Simulation summary

Compound	Case	Method	Remark	Log10 of the net rate per site in s⁻¹, ignoring competing reactions (150 °C)	Log10 of the net rate per site in s⁻¹, ignoring competing reactions (250 °C)	Log10 of the net rate per site in s⁻¹, ignoring competing reactions (350 °C)	Log10 of the net rate per site in s⁻¹, ignoring competing reactions (450 °C)
hydroxylated monoclinic HfO2(-111), with 2.3 terminal OH and 2.3 bridging OH per nm²	reaction O-H* + Ru(dmbd)(CO)3 → O-Ru(CO)3(dmbd·H)* (Ru(dmbd)(CO)3 = tricarbonyl(2,3-dimethylbutadiene)ruthenium), 1.31 nm² cell, gas at 10 Pa	transition-state theory on rev-vdW-DF2//r²SCAN+rVV10	this method missed its lab check on sticking probabilities; a lower path may exist; the product can fall back, so it assumes a further step that takes 1 s; with estimated vibrations	-15.3	-15.3	-15.4	-15.5